Computed values

When the reaction F(g) → F(surface) on Ir(111)-(2×2)-O (0.25 ML O in fcc hollows) with 11.8 F per nm² adsorbed (1.02 nm² supercell) is calculated with r²SCAN+rVV10 (remark: this method missed its lab check; a rebuilt layer, which a real surface needn't reach; r2SCAN+rVV10's magnetism here may be an artefact), the average ΔE of reaction over the coverage range from zero to the present coverage is -3.17 eV.